Simulation summary

DFT-HSE06 gives the Mg_Ca defect in scheelite CaWO4 (25% Mg doping) a unit-cell edge length a of 5.197 Å, a c lattice constant of 11.20 Å, an average nearest-neighbor distance at the 8-coordinate dopant site of 2.361 Å and a volumetric strain based on volume per atom of -4.234 %.

SG4 gives rhombohedral V2ZnN (11-20) (R-3m) (slab thickness = 4.3 Å) a computed Eg of 0.00 eV.

r2SCAN+SOC predicts that the Zn_Al defect in tetragonal Ti2Al (I4/mmm) (1-in-9 replacement) has a substitutional energy of 0.30 eV.

MS0 gives the Ge_Al defect in orthorhombic In3AlAsSb3 (Pmm2) (1-in-4 replacement) (remark: doubtful: it includes the strain energy of another functional's geometry) a substitutional energy of 1.30 eV.

DFT-r2SCAN gives tetragonal CaSc2Pd2 (100) (P4/mbm) (slab thickness = 3.9 Å) a vacuum work function of 3.35 eV.

r2SCAN+D3(BJ)-ATM predicts that hexagonal Be3N2 (10-10) (slab thickness = 9.8 Å) has a surface energy σ of 2.10 J/m2.

SCAN+rVV10 gives Ag substituting for Sn (site 2 of 2) in PbSn4Te5 (C2/m) (1 in 12) (remark: doubtful: it includes the strain energy of another functional's geometry) a substitutional energy of 0.43 eV.

DFT-r2SCAN gives the Se_P defect in rhombohedral Y8As4P3S (R-3m) (1-in-6 replacement) a unit-cell edge length a of 8.122 Å, a c lattice constant of 19.86 Å, an average nearest-neighbor distance at the 6-coordinate dopant site of 2.925 Å and a volumetric strain based on volume per atom of 0.271 %.

r2SCAN+rVV10 predicts that the V_Hf^0 defect (next to 6 Se) in monoclinic Hf3Se4Te2 (C2/m) (27-atom host supercell, chemical potentials taken from the elemental phases) (remark: doubtful: it includes the strain energy of another functional's geometry) has a formation enthalpy of 6.81 eV.

MS1 predicts that monoclinic Cu2SnTe3 (Cm) has a D(E) averaged from about 0.4 eV below to about 0.4 eV above EF of 0.191 states/eV per atom.

DFT-r2SCAN gives plumboselite (Pb3SeO5) (Cmc21) (remark: doubtful: it includes the strain energy of another functional's geometry) an E_f of -1.20 eV/atom.

DFT-PBEsol gives SrMg2Al2N4 (Cm) a mean atomic volume of 12.3 A^3/atom.

DFT-PBEsol predicts that a (001)-cut slab of TaRh (thickness ≈ 11 Å, indexed as {0001} in the underlying hexagonal cell) has a D(E) averaged from about 0.2 eV below to about 0.2 eV above EF of 0.864 states/eV per atom.

DFT-PBEsol predicts that a (100)-cut slab of Ba2MgAsSb (ca. 10 Å thick, in the ordered crystal's own setting, outermost Ba sites occupied by Ca) has an electron affinity χ of 2.95 eV.

SG4 predicts that hexagonal YZrB4 (11-20) (P6/mmm) (slab thickness = 4.8 Å) has a D(E) averaged from about 0.2 eV below to about 0.2 eV above EF of 0.328 states/eV per atom.

DFT-PBEsol gives trigonal NbWSi2C4 (11-20) (P3m1) (slab thickness = 7.8 Å) a vacuum work function of 4.31 eV.